DFT results

* m-HfO2, (Zr_Hf–In_Hf) defect complex, charge 0, spin 1/2, about C1 symmetry, nucleus: Hf with 7 O at 2.05 to 2.24 Å, 2.11 Å from the atom with the most spin: PBEsol on HSE06 geometries spin-up minus spin-down electron count in the atom's Voronoi cell -0.006 electrons
* 4H-SiC, (F_i–Al_Si) defect complex, 4H polytype, charge -1, spin 1/2, on the hexagonal site of Si, about C1 symmetry, nucleus: Si with 1 F at 1.83 Å and 4 C at 1.90 to 1.93 Å, 1.9 Å from the atom with the most spin: r2SCAN on HSE06 geometries (remark: this charge is never the stable one) spin-up minus spin-down electron count in the atom's Voronoi cell -0.009 electrons